Relaxed structures from a DFT study of a neutral S atom on Si's site in clean Si(001)-2×1, strained by −3.0% in its plane

They can include metastable forms and reference structures, such as a clean host or a free molecule. Learned potentials proposed many of the starting structures, and made any amorphous part.

A slab (H32SSi223), relaxed in r2SCAN+rVV10 with the first 64 atoms held:
256
Lattice="14.9135 0 0 0 14.9135 0 0 0 32.5" pbc="T T F"
H 1.111 1.864 6
H 2.618 1.864 6
H 4.839 1.864 6
H 6.346 1.864 6
H 8.568 1.864 6
H 10.074 1.864 6
H 12.296 1.864 6
H 13.803 1.864 6
H 1.111 5.593 6
H 2.618 5.593 6
H 4.839 5.593 6
H 6.346 5.593 6
H 8.568 5.593 6
H 10.074 5.593 6
H 12.296 5.593 6
H 13.803 5.593 6
H 1.111 9.321 6
H 2.618 9.321 6
H 4.839 9.321 6
H 6.346 9.321 6
H 8.568 9.321 6
H 10.074 9.321 6
H 12.296 9.321 6
H 13.803 9.321 6
H 1.111 13.049 6
H 2.618 13.049 6
H 4.839 13.049 6
H 6.346 13.049 6
H 8.568 13.049 6
H 10.074 13.049 6
H 12.296 13.049 6
H 13.803 13.049 6
Si 0 1.864 6.993
Si 3.728 1.864 6.993
Si 7.457 1.864 6.993
Si 11.185 1.864 6.993
Si 0 5.593 6.993
Si 3.728 5.593 6.993
Si 7.457 5.593 6.993
Si 11.185 5.593 6.993
Si 0 9.321 6.993
Si 3.728 9.321 6.993
Si 7.457 9.321 6.993
Si 11.185 9.321 6.993
Si 0 13.049 6.993
Si 3.728 13.049 6.993
Si 7.457 13.049 6.993
Si 11.185 13.049 6.993
Si 0 0 8.38
Si 3.728 0 8.38
Si 7.457 0 8.38
Si 11.185 0 8.38
Si 0 3.728 8.38
Si 3.728 3.728 8.38
Si 7.457 3.728 8.38
Si 11.185 3.728 8.38
Si 0 7.457 8.38
Si 3.728 7.457 8.38
Si 7.457 7.457 8.38
Si 11.185 7.457 8.38
Si 0 11.185 8.38
Si 3.728 11.185 8.38
Si 7.457 11.185 8.38
Si 11.185 11.185 8.38
Si 1.864 0 9.764
Si 5.593 0 9.771
Si 9.322 0 9.764
Si 13.049 0.001 9.77
Si 1.864 3.728 9.765
Si 5.593 3.728 9.772
Si 9.321 3.728 9.765
Si 13.049 3.729 9.771
Si 1.864 7.456 9.765
Si 5.593 7.456 9.771
Si 9.321 7.456 9.764
Si 13.05 7.457 9.771
Si 1.864 11.185 9.765
Si 5.593 11.185 9.771
Si 9.321 11.185 9.764
Si 13.049 11.186 9.772
Si 9.322 1.863 11.149
Si 9.322 5.592 11.15
Si 1.862 9.321 11.149
Si 9.322 9.321 11.149
Si 9.323 13.05 11.15
Si 1.863 1.863 11.151
Si 5.593 1.863 11.163
Si 13.049 1.864 11.162
Si 1.863 5.592 11.15
Si 5.593 5.592 11.163
Si 13.05 5.593 11.163
Si 5.593 9.321 11.162
Si 13.05 9.321 11.163
Si 1.862 13.05 11.15
Si 5.593 13.05 11.163
Si 13.049 13.051 11.162
Si 0.005 1.863 12.547
Si 3.72 1.862 12.544
Si 7.466 1.862 12.545
Si 11.178 1.862 12.545
Si 0.007 5.592 12.548
Si 3.72 5.593 12.544
Si 7.466 5.592 12.545
Si 11.179 5.592 12.546
Si 0.006 9.322 12.547
Si 3.72 9.321 12.543
Si 7.466 9.322 12.544
Si 11.178 9.321 12.545
Si 0.005 13.051 12.547
Si 3.719 13.051 12.543
Si 7.466 13.05 12.544
Si 11.18 13.05 12.546
Si 0.007 0 13.939
Si 3.712 -0.001 13.936
Si 7.47 -0.001 13.935
Si 11.172 0 13.937
Si 0.015 3.727 13.937
Si 3.719 3.727 13.932
Si 7.477 3.727 13.933
Si 11.179 3.726 13.934
Si 0.008 7.457 13.936
Si 3.711 7.458 13.933
Si 7.468 7.458 13.932
Si 11.171 7.457 13.935
Si 0.009 11.187 13.936
Si 3.714 11.186 13.929
Si 7.475 11.187 13.933
Si 11.177 11.185 13.933
Si 1.87 3.726 15.348
Si 5.598 3.725 15.293
Si 9.33 3.724 15.349
Si 13.053 3.723 15.305
Si 1.86 7.459 15.349
Si 5.59 7.46 15.294
Si 9.318 7.458 15.348
Si 13.045 7.456 15.303
Si 1.864 11.191 15.343
Si 5.593 11.19 15.288
Si 9.328 11.188 15.348
Si 13.049 11.18 15.307
Si 5.591 14.912 15.297
Si 13.045 14.91 15.308
Si 1.86 0.002 15.351
Si 9.32 14.911 15.352
Si 5.599 1.863 16.676
Si 13.056 1.86 16.69
Si 1.865 5.591 16.745
Si 5.597 5.592 16.667
Si 9.329 5.59 16.743
Si 13.05 5.59 16.68
Si 1.853 9.329 16.741
Si 5.588 9.329 16.668
Si 9.324 9.325 16.745
Si 13.043 9.316 16.691
Si 5.59 13.047 16.675
Si 13.04 13.043 16.688
Si 1.858 13.051 16.748
Si 1.872 1.865 16.753
Si 9.333 1.861 16.751
Si 9.324 13.048 16.753
Si 11.227 1.848 18.117
Si 3.776 1.866 18.106
Si 7.43 1.855 18.098
Si 14.89 1.86 18.111
Si 3.771 5.597 18.091
Si 7.426 5.589 18.089
Si 11.222 5.589 18.107
Si 14.881 5.584 18.101
Si 3.756 9.346 18.084
Si 7.419 9.341 18.086
Si 11.211 9.313 18.117
Si 14.876 9.319 18.11
Si 7.419 13.047 18.098
Si 11.215 13.043 18.122
Si 14.873 13.041 18.105
Si 3.76 13.065 18.097
Si 3.815 0.005 19.502
Si 3.783 3.739 19.486
Si 7.402 3.726 19.48
Si 11.246 3.724 19.492
Si 14.859 3.727 19.5
Si 11.249 7.444 19.512
Si 14.873 7.446 19.489
Si 3.782 7.476 19.457
Si 7.422 7.467 19.452
Si 3.746 11.204 19.483
Si 7.374 11.19 19.499
Si 11.202 11.173 19.513
Si 14.821 11.181 19.505
Si 7.428 14.905 19.488
Si 11.259 14.902 19.521
Si 14.882 14.903 19.493
Si 1.873 3.73 20.778
Si 9.317 3.664 20.766
Si 1.885 7.455 20.766
Si 9.308 7.451 20.784
Si 1.831 11.194 20.776
Si 9.278 11.18 20.804
Si 1.891 14.909 20.774
Si 9.332 14.882 20.796
Si 5.613 7.514 20.92
Si 5.637 0.012 20.99
Si 5.598 3.708 20.978
Si 13.046 3.709 20.99
Si 13.075 7.438 20.991
Si 5.546 11.227 20.974
Si 13.006 11.171 21.006
Si 13.091 14.898 20.998
Si 1.893 1.862 22.136
Si 9.462 5.543 22.075
Si 1.942 5.597 22.144
Si 1.844 9.319 22.126
Si 9.359 1.829 22.16
Si 9.29 9.303 22.169
Si 9.314 13.032 22.184
Si 1.864 13.053 22.157
Si 5.555 5.647 22.291
Si 5.634 1.864 22.433
Si 13.075 1.85 22.418
Si 13.084 5.571 22.409
Si 13.036 9.294 22.422
Si 5.542 9.35 22.367
Si 13.047 13.036 22.427
Si 5.6 13.072 22.43
S 7.624 5.621 23.457
Si 3.663 1.755 23.689
Si 11.114 1.76 23.677
Si 0.127 1.979 23.69
Si 7.599 2.007 23.701
Si 0.148 5.455 23.695
Si 11.119 5.627 23.709
Si 3.71 5.742 23.748
Si 3.609 9.225 23.677
Si 11.067 9.197 23.705
Si 0.086 9.421 23.705
Si 7.454 9.503 23.69
Si 0.09 12.925 23.718
Si 7.548 12.963 23.739
Si 3.641 13.193 23.713
Si 11.098 13.159 23.724
Si 8.519 7.578 24.224
Si 1.017 7.447 24.445
Si 2.735 11.212 24.446
Si 8.486 0.027 24.466
Si 2.8 3.743 24.457
Si 10.196 11.184 24.457
Si 1.003 14.906 24.452
Si 10.34 3.695 24.653
Si 3.203 0.024 25.243
Si 10.682 0.016 25.221
Si 0.595 3.719 25.236
Si 8.07 3.802 25.21
Si 10.599 7.399 25.204
Si 0.538 11.17 25.237
Si 3.218 7.501 25.251
Si 7.996 11.189 25.251

A slab (H32SSi223), relaxed in r2SCAN+rVV10 with the first 64 atoms held:
256
Lattice="14.9135 0 0 0 14.9135 0 0 0 32.5" pbc="T T F"
H 1.111 1.864 6
H 2.618 1.864 6
H 4.839 1.864 6
H 6.346 1.864 6
H 8.568 1.864 6
H 10.074 1.864 6
H 12.296 1.864 6
H 13.803 1.864 6
H 1.111 5.593 6
H 2.618 5.593 6
H 4.839 5.593 6
H 6.346 5.593 6
H 8.568 5.593 6
H 10.074 5.593 6
H 12.296 5.593 6
H 13.803 5.593 6
H 1.111 9.321 6
H 2.618 9.321 6
H 4.839 9.321 6
H 6.346 9.321 6
H 8.568 9.321 6
H 10.074 9.321 6
H 12.296 9.321 6
H 13.803 9.321 6
H 1.111 13.049 6
H 2.618 13.049 6
H 4.839 13.049 6
H 6.346 13.049 6
H 8.568 13.049 6
H 10.074 13.049 6
H 12.296 13.049 6
H 13.803 13.049 6
Si 0 1.864 6.993
Si 3.728 1.864 6.993
Si 7.457 1.864 6.993
Si 11.185 1.864 6.993
Si 0 5.593 6.993
Si 3.728 5.593 6.993
Si 7.457 5.593 6.993
Si 11.185 5.593 6.993
Si 0 9.321 6.993
Si 3.728 9.321 6.993
Si 7.457 9.321 6.993
Si 11.185 9.321 6.993
Si 0 13.049 6.993
Si 3.728 13.049 6.993
Si 7.457 13.049 6.993
Si 11.185 13.049 6.993
Si 0 0 8.38
Si 3.728 0 8.38
Si 7.457 0 8.38
Si 11.185 0 8.38
Si 0 3.728 8.38
Si 3.728 3.728 8.38
Si 7.457 3.728 8.38
Si 11.185 3.728 8.38
Si 0 7.457 8.38
Si 3.728 7.457 8.38
Si 7.457 7.457 8.38
Si 11.185 7.457 8.38
Si 0 11.185 8.38
Si 3.728 11.185 8.38
Si 7.457 11.185 8.38
Si 11.185 11.185 8.38
Si 1.864 0 9.764
Si 5.593 0 9.771
Si 9.321 0 9.764
Si 13.05 0 9.771
Si 1.864 3.728 9.764
Si 5.592 3.728 9.772
Si 9.321 3.728 9.764
Si 13.049 3.728 9.772
Si 1.864 7.457 9.764
Si 5.593 7.457 9.772
Si 9.321 7.457 9.764
Si 13.05 7.457 9.772
Si 1.864 11.185 9.764
Si 5.592 11.185 9.772
Si 9.321 11.186 9.764
Si 13.049 11.185 9.772
Si 1.863 1.863 11.149
Si 9.322 1.863 11.149
Si 1.863 5.593 11.149
Si 9.322 5.593 11.149
Si 1.863 9.321 11.149
Si 9.322 9.321 11.149
Si 1.862 13.05 11.149
Si 9.323 13.05 11.15
Si 5.593 1.864 11.163
Si 13.05 1.864 11.163
Si 5.592 5.592 11.163
Si 13.05 5.593 11.163
Si 5.592 9.321 11.163
Si 13.05 9.321 11.163
Si 5.592 13.049 11.164
Si 13.05 13.05 11.163
Si 0.008 1.863 12.546
Si 3.719 1.862 12.544
Si 7.466 1.862 12.545
Si 11.178 1.863 12.545
Si 0.008 5.592 12.547
Si 3.719 5.593 12.544
Si 7.466 5.592 12.544
Si 11.178 5.593 12.546
Si 0.007 9.322 12.547
Si 3.719 9.322 12.544
Si 7.465 9.322 12.544
Si 11.178 9.322 12.545
Si 0.007 13.05 12.548
Si 7.466 13.049 12.544
Si 3.718 13.051 12.543
Si 11.18 13.051 12.546
Si 0.01 0 13.938
Si 3.71 -0.001 13.936
Si 7.469 -0.001 13.935
Si 11.172 0 13.937
Si 0.017 3.727 13.936
Si 3.715 3.727 13.93
Si 7.477 3.727 13.932
Si 11.178 3.728 13.933
Si 0.009 7.457 13.936
Si 3.708 7.457 13.933
Si 7.468 7.457 13.932
Si 11.17 7.458 13.935
Si 0.013 11.185 13.938
Si 3.713 11.187 13.931
Si 7.476 11.186 13.934
Si 11.178 11.186 13.934
Si 13.047 0.001 15.304
Si 5.595 3.724 15.288
Si 9.329 3.726 15.348
Si 13.054 3.726 15.301
Si 5.587 7.46 15.292
Si 9.317 7.459 15.348
Si 13.046 7.458 15.3
Si 5.593 11.191 15.289
Si 9.33 11.188 15.349
Si 13.051 11.184 15.306
Si 5.589 14.909 15.296
Si 1.86 0 15.354
Si 1.869 3.726 15.351
Si 1.859 7.458 15.352
Si 1.865 11.188 15.351
Si 9.32 14.91 15.351
Si 5.595 1.862 16.671
Si 9.331 1.862 16.748
Si 13.054 1.865 16.686
Si 1.861 5.592 16.749
Si 5.59 5.589 16.662
Si 9.327 5.592 16.744
Si 13.05 5.592 16.678
Si 5.587 9.328 16.666
Si 9.325 9.324 16.746
Si 13.046 9.318 16.686
Si 5.593 13.046 16.679
Si 13.047 13.05 16.684
Si 1.865 1.865 16.754
Si 1.857 9.324 16.751
Si 1.861 13.05 16.754
Si 9.325 13.049 16.754
Si 3.771 1.859 18.101
Si 7.425 1.853 18.091
Si 11.226 1.857 18.112
Si 14.882 1.868 18.115
Si 3.768 5.594 18.093
Si 7.418 5.586 18.083
Si 11.223 5.593 18.105
Si 14.876 5.589 18.107
Si 3.763 9.335 18.095
Si 7.416 9.342 18.084
Si 11.217 9.318 18.113
Si 14.875 9.321 18.112
Si 7.422 13.043 18.104
Si 14.875 13.048 18.109
Si 3.765 13.051 18.104
Si 11.222 13.052 18.115
Si 7.411 7.465 19.443
Si 3.812 -0.001 19.497
Si 11.263 0 19.513
Si 14.873 -0.001 19.499
Si 3.767 3.732 19.482
Si 7.393 3.721 19.472
Si 11.233 3.729 19.492
Si 14.839 3.732 19.508
Si 11.259 7.45 19.505
Si 3.792 7.464 19.473
Si 14.868 7.451 19.496
Si 3.764 11.191 19.498
Si 7.385 11.185 19.504
Si 11.217 11.185 19.5
Si 14.827 11.186 19.503
Si 7.428 14.908 19.487
Si 9.307 7.475 20.749
Si 1.889 0 20.77
Si 1.857 3.733 20.777
Si 9.301 3.688 20.765
Si 1.885 7.461 20.767
Si 1.838 11.191 20.775
Si 9.302 11.169 20.791
Si 9.336 14.907 20.786
Si 5.621 7.51 20.942
Si 13.08 0.003 21.007
Si 5.586 3.69 20.964
Si 13.024 3.725 21.002
Si 13.072 7.453 21.002
Si 5.567 11.195 20.994
Si 13.015 11.179 20.999
Si 5.631 14.909 20.983
Si 1.875 1.864 22.139
Si 1.921 5.602 22.142
Si 9.411 5.587 22.059
Si 1.852 9.322 22.138
Si 1.864 13.054 22.148
Si 9.351 1.848 22.163
Si 9.293 9.303 22.154
Si 9.319 13.04 22.151
Si 5.57 5.613 22.296
Si 5.615 1.849 22.419
Si 13.041 1.866 22.438
Si 13.031 5.589 22.429
Si 5.589 9.333 22.421
Si 13.022 9.315 22.427
Si 13.04 13.045 22.424
Si 5.607 13.057 22.427
S 7.609 5.613 23.438
Si 3.651 1.741 23.691
Si 11.08 1.781 23.723
Si 0.106 1.985 23.698
Si 7.569 2.031 23.697
Si 0.118 5.475 23.693
Si 3.703 5.727 23.74
Si 11.043 5.666 23.722
Si 3.626 9.212 23.689
Si 11.054 9.156 23.702
Si 0.079 9.432 23.702
Si 7.548 9.379 23.697
Si 0.088 12.933 23.708
Si 7.563 12.958 23.724
Si 3.642 13.179 23.705
Si 11.085 13.15 23.716
Si 0.999 -0.001 24.449
Si 2.777 3.73 24.441
Si 1.008 7.459 24.446
Si 2.735 11.197 24.444
Si 10.183 11.158 24.439
Si 8.482 0.047 24.473
Si 10.333 3.722 24.757
Si 8.251 7.423 24.805
Si 3.201 0.008 25.242
Si 10.679 0.003 25.229
Si 0.578 3.734 25.228
Si 7.963 3.89 25.151
Si 10.6 7.405 25.249
Si 0.536 11.181 25.231
Si 7.988 11.158 25.213
Si 3.212 7.484 25.251

A slab (H32SSi223), relaxed in r2SCAN+rVV10 with the first 64 atoms held:
256
Lattice="14.9135 0 0 0 14.9135 0 0 0 32.5" pbc="T T F"
H 1.111 1.864 6
H 2.618 1.864 6
H 4.839 1.864 6
H 6.346 1.864 6
H 8.568 1.864 6
H 10.074 1.864 6
H 12.296 1.864 6
H 13.803 1.864 6
H 1.111 5.593 6
H 2.618 5.593 6
H 4.839 5.593 6
H 6.346 5.593 6
H 8.568 5.593 6
H 10.074 5.593 6
H 12.296 5.593 6
H 13.803 5.593 6
H 1.111 9.321 6
H 2.618 9.321 6
H 4.839 9.321 6
H 6.346 9.321 6
H 8.568 9.321 6
H 10.074 9.321 6
H 12.296 9.321 6
H 13.803 9.321 6
H 1.111 13.049 6
H 2.618 13.049 6
H 4.839 13.049 6
H 6.346 13.049 6
H 8.568 13.049 6
H 10.074 13.049 6
H 12.296 13.049 6
H 13.803 13.049 6
Si 0 1.864 6.993
Si 3.728 1.864 6.993
Si 7.457 1.864 6.993
Si 11.185 1.864 6.993
Si 0 5.593 6.993
Si 3.728 5.593 6.993
Si 7.457 5.593 6.993
Si 11.185 5.593 6.993
Si 0 9.321 6.993
Si 3.728 9.321 6.993
Si 7.457 9.321 6.993
Si 11.185 9.321 6.993
Si 0 13.049 6.993
Si 3.728 13.049 6.993
Si 7.457 13.049 6.993
Si 11.185 13.049 6.993
Si 0 0 8.38
Si 3.728 0 8.38
Si 7.457 0 8.38
Si 11.185 0 8.38
Si 0 3.728 8.38
Si 3.728 3.728 8.38
Si 7.457 3.728 8.38
Si 11.185 3.728 8.38
Si 0 7.457 8.38
Si 3.728 7.457 8.38
Si 7.457 7.457 8.38
Si 11.185 7.457 8.38
Si 0 11.185 8.38
Si 3.728 11.185 8.38
Si 7.457 11.185 8.38
Si 11.185 11.185 8.38
Si 1.864 -0.001 9.764
Si 5.593 0 9.772
Si 9.321 0 9.764
Si 13.05 0 9.772
Si 1.864 3.728 9.764
Si 5.592 3.728 9.772
Si 9.321 3.728 9.764
Si 13.049 3.728 9.772
Si 1.864 7.457 9.764
Si 5.593 7.457 9.772
Si 9.321 7.457 9.764
Si 13.05 7.457 9.771
Si 1.864 11.185 9.764
Si 5.592 11.185 9.772
Si 9.321 11.186 9.764
Si 13.049 11.185 9.771
Si 1.864 1.864 11.149
Si 9.322 1.864 11.149
Si 1.863 5.593 11.149
Si 9.322 5.593 11.149
Si 1.864 9.322 11.149
Si 9.322 9.321 11.149
Si 5.593 1.864 11.163
Si 13.05 1.864 11.163
Si 5.592 5.593 11.163
Si 13.05 5.593 11.163
Si 5.592 9.321 11.163
Si 13.049 9.321 11.162
Si 1.862 13.048 11.151
Si 5.592 13.049 11.164
Si 9.322 13.049 11.15
Si 13.05 13.049 11.163
Si 0.008 1.863 12.545
Si 3.72 1.863 12.544
Si 7.465 1.862 12.544
Si 11.178 1.864 12.546
Si 0.008 5.593 12.546
Si 3.719 5.594 12.544
Si 7.465 5.593 12.544
Si 11.178 5.594 12.545
Si 0.007 9.321 12.545
Si 3.72 9.322 12.545
Si 7.465 9.322 12.544
Si 11.178 9.322 12.545
Si 0.006 13.048 12.549
Si 3.719 13.049 12.544
Si 7.466 13.048 12.545
Si 11.179 13.049 12.546
Si 0.008 0 13.937
Si 3.708 -0.001 13.933
Si 11.171 0 13.936
Si 0.017 3.728 13.934
Si 3.716 3.729 13.931
Si 7.476 3.728 13.932
Si 11.178 3.729 13.933
Si 0.009 7.458 13.935
Si 3.709 7.458 13.934
Si 7.467 7.458 13.933
Si 11.169 7.458 13.935
Si 0.014 11.182 13.938
Si 3.718 11.186 13.935
Si 7.476 11.185 13.935
Si 11.178 11.185 13.936
Si 7.467 14.912 13.934
Si 13.045 0.002 15.304
Si 1.869 3.728 15.35
Si 5.596 3.727 15.29
Si 9.328 3.727 15.348
Si 13.055 3.729 15.298
Si 5.588 7.461 15.294
Si 9.317 7.46 15.349
Si 13.046 7.46 15.3
Si 5.598 11.186 15.296
Si 13.052 11.182 15.306
Si 5.586 14.908 15.293
Si 9.318 14.909 15.349
Si 1.858 -0.001 15.351
Si 1.858 7.459 15.352
Si 1.867 11.185 15.351
Si 9.329 11.186 15.35
Si 1.859 1.864 16.75
Si 5.588 1.862 16.665
Si 9.327 1.862 16.745
Si 13.049 1.869 16.684
Si 1.862 5.593 16.749
Si 5.592 5.593 16.666
Si 9.325 5.593 16.745
Si 13.053 5.594 16.676
Si 5.594 9.323 16.677
Si 13.046 9.318 16.689
Si 5.593 13.047 16.679
Si 13.048 13.05 16.682
Si 1.863 9.323 16.754
Si 9.325 9.323 16.75
Si 1.861 13.047 16.751
Si 9.324 13.048 16.753
Si 3.765 1.856 18.094
Si 7.418 1.853 18.083
Si 11.22 1.862 18.11
Si 14.876 1.871 18.111
Si 3.768 5.598 18.094
Si 7.419 5.593 18.09
Si 11.225 5.597 18.099
Si 14.877 5.593 18.107
Si 3.768 9.328 18.103
Si 7.424 9.333 18.1
Si 11.217 9.32 18.117
Si 14.878 9.325 18.111
Si 3.763 13.041 18.101
Si 7.422 13.04 18.104
Si 11.222 13.048 18.11
Si 14.876 13.048 18.107
Si 7.421 -0.001 19.48
Si 11.263 0 19.502
Si 14.87 0.002 19.493
Si 3.756 3.729 19.471
Si 7.381 3.719 19.463
Si 11.224 3.736 19.489
Si 14.832 3.736 19.507
Si 11.267 7.447 19.505
Si 3.809 7.459 19.487
Si 7.429 7.458 19.474
Si 14.884 7.456 19.497
Si 3.77 11.185 19.503
Si 7.384 11.185 19.508
Si 11.215 11.188 19.504
Si 14.83 11.188 19.504
Si 3.802 14.906 19.485
Si 1.883 0.001 20.765
Si 1.851 3.737 20.773
Si 9.286 3.713 20.758
Si 1.898 7.467 20.774
Si 9.336 7.483 20.776
Si 1.841 11.187 20.776
Si 9.298 11.171 20.794
Si 9.336 14.908 20.769
Si 13.075 0.002 20.999
Si 5.571 3.69 20.952
Si 13.011 3.735 21
Si 5.633 7.508 20.97
Si 13.085 7.467 20.993
Si 5.571 11.174 21.003
Si 13.016 11.184 20.997
Si 5.618 14.893 20.968
Si 1.861 1.866 22.132
Si 9.325 1.86 22.138
Si 1.917 5.602 22.142
Si 9.367 5.583 22.102
Si 1.861 13.055 22.141
Si 9.316 13.052 22.144
Si 1.869 9.326 22.152
Si 9.295 9.321 22.175
Si 5.575 5.592 22.312
Si 5.575 1.839 22.386
Si 13.041 1.87 22.427
Si 13.034 5.605 22.417
Si 13.029 9.323 22.426
Si 5.601 13.048 22.417
Si 13.037 13.05 22.424
Si 5.637 9.33 22.458
S 7.574 5.642 23.479
Si 3.633 1.731 23.691
Si 11.084 1.723 23.725
Si 0.098 1.985 23.701
Si 7.524 2.022 23.655
Si 0.115 5.485 23.691
Si 3.698 5.717 23.744
Si 11.067 5.739 23.749
Si 3.653 9.202 23.701
Si 11.071 9.151 23.706
Si 7.594 9.268 23.747
Si 0.085 9.439 23.704
Si 0.087 12.932 23.703
Si 7.554 12.943 23.716
Si 11.074 13.143 23.706
Si 3.636 13.166 23.693
Si 2.762 3.724 24.438
Si 10.178 3.733 24.388
Si 10.186 11.141 24.436
Si 2.742 11.181 24.446
Si 0.997 14.911 24.445
Si 8.443 0.048 24.46
Si 1.007 7.467 24.451
Si 7.9 3.908 25.084
Si 0.562 3.738 25.227
Si 7.953 7.354 25.151
Si 10.436 7.446 25.215
Si 7.993 11.132 25.189
Si 0.542 11.186 25.232
Si 3.197 14.907 25.238
Si 10.643 14.894 25.249
Si 3.212 7.474 25.255
